When monoclinic YSbS3 (P2_1/m, no. 11) is calculated with r²SCAN+rVV10 (remark: without LO-TO splitting), the highest-frequency Γ mode without LO–TO splitting is 340 cm^-1.
When tetragonal Ag5BiF8 (I-4m2, no. 119) is calculated with r2SCAN (remark: signs depend on the cell's orientation), the lattice contribution to the linear electro-optic coefficient r51 is 0.03 pm/V and the lattice contribution to the linear electro-optic coefficient r13 is -0.69 pm/V.